| formula | symmetry | case | method | remark | change in relaxed work of separation per Y atom (bulk-to-surface segregation energy, negative if embrittling) [eV] | relative change in relaxed W<sub>sep</sub> vs. the pure crystal [%] |
|---|---|---|---|---|---|---|
| hexagonal Ru | P6<sub>3</sub>/mmc, hexagonal | decohesion at a (0001) layer of yttrium atoms substituting for ruthenium, Y coverage 3.95 atoms nm⁻² or 1 per 4 primitive 1×1 cells, no net cell charge, cleavage through a 2.13 Å interlayer gap | r2SCAN+rVV10 on r2SCAN geometries | the same calculation in r2SCAN missed its lab check | -2.85 | -27.6 |